Simulation summary

| formula | space group | case | method | calculated maximum gap around the Fermi energy [eV] | calculated gap between the highest occupied and lowest unoccupied levels [eV] | total spin moment per cell [Bohr magnetons] | max. atomic spin moment ms [Bohr magnetons] |
|---|---|---|---|---|---|---|---|
| cubic Cr1 F6 Na1 Rb2 | Fm-3m | Cs-on-Rb substitution (Cs_Rb), 1 of 6 replaced | r2SCAN0 | 7.513 | 7.513 | 9 | 2.599 |